DFT results

crystal & space group & system & functional & average potential for lithium uptake down to 0.05 V [V] & lithium storage capacity with a lower cutoff voltage of 0.05 V [mAh/g] & volume change on Li uptake down to 0.05 V [%] \\
\hline
Li2B2Se5 & C2/c & metal: Li, role: anode & r2SCAN+rVV10 & 1.62 & 641 & 88 \\